First-principles data

With DFT (r2SCAN), we obtain for the (100) surface of Mg2Y2Cu (space group Ibam) (12.7 Å film) an average distance from each atom to its closest neighbor of 2.838 angstrom, a distance between the top and bottom atomic planes of the slab of 11.57 angstrom and a minimum atomic pair distance r_min of 2.717 angstrom.

Calculations on the (010) surface plane of orthorhombic V5Ru6Zn (space group Cmmm) (t_film = 12.6 Å) with DFT (r2SCAN) yield an average distance from each atom to its closest neighbor of 2.513 angstrom, a distance between the top and bottom atomic planes of the slab of 10.79 angstrom and a minimum atomic pair distance r_min of 2.402 angstrom.

With hybrid DFT (HSE06), we obtain for the (100) surface plane of tetragonal GaAl2AsSb2 (space group I-4m2) (t_film = 6.4 Å) an average distance from each atom to its closest neighbor of 2.557 angstrom, a distance between the top and bottom atomic planes of the slab of 4.864 angstrom and a minimum atomic pair distance r_min of 2.453 angstrom.

Calculations on the (110) surface plane of tetragonal InAl5 (space group P4/mmm) (t_film = 6.3 Å) with DFT (r2SCAN) yield an average distance from each atom to its closest neighbor of 2.846 angstrom, a distance between the top and bottom atomic planes of the slab of 5.086 angstrom and a minimum atomic pair distance r_min of 2.775 angstrom.